Calculated properties

crystal  functional  breaking C-H bond distance at the TS [Å]  absolute value of the transition-state imaginary frequency, frozen slab [cm⁻¹]  Q_ads^TS (Bader, net) [e]  ΔE_ZPE‡ for the forward reaction [eV]
CH₃C(C)C(CH₂)(CH₃)O* → CH₃C(C)C(CH)(CH₃)O* + H* on Ru(0001)  rev-vdW-DF2  1.70  818  -1.27  -0.14
H-elimination step cyclo[C(CCH₃)CCHCHCH]* → cyclo[C(CCH₂)CCHCHCH]* + H* on a NiSi(111) slab with Ni/Si termination  rev-vdW-DF2  1.57  1097  -2.27  -0.16